First-principles data

When rock-salt LaP (Fm-3m) (+1.5% biaxial strain in the (001) plane) is calculated with PBE+D3(BJ), the E_strain is 7.213 meV per atom and the mean in-plane stress (negative in compression) is 2.767 GPa.

We ran SCAN on cubic SrTiO3 (Pm-3m) (+1% uniaxial strain along [111]) (remark: doubtful: it includes the strain energy of another functional's geometry) and found that its E_strain is -2.102 meV per atom.

We ran PET-MAD-S 1.6 (machine-learned potential) on InGaN2 (Pmc21) (+1.5% uniaxial strain along [010]) and found that its E_strain is 2.028 meV per atom and its uniaxial tensile stress (negative in compression) is 3.271 GPa.

We ran PBE+D3(BJ) on 3R-MoS2 (under uniaxial strain of +2% in the [0001] direction, other dimensions fixed) and found that its E_strain is 0.821 meV per atom and its uniaxial tensile stress (negative in compression) is 0.979 GPa.